When Ta5AlB2 in I4/mcm is calculated with r2SCAN meta-GGA, the resistivity times mean free path along worst axis is 22.9 ×10⁻¹⁶ Ω m².
We ran r2SCAN meta-GGA on PdPt6Ge in Fmmm and found that its resistivity times mean free path along worst axis is 11.9 ×10⁻¹⁶ Ω m².